| crystal | symmetry | theory | computed band gap [eV] |
|---|---|---|---|
| ScSbO4 | I-4 | PBE0 | 6.12 |